Simulation summary

| formula | space group | method | average Bader volume per Fe atom [Å3] | average Bader volume per Pd atom [Å3] | average Bader volume per Cu atom [Å3] |
|---|---|---|---|---|---|
| tetragonal Fe₃Pd₄Cu | I4/mmm, no. 139 | r2SCAN meta-GGA | 11.0 | 16.2 | 11.3 |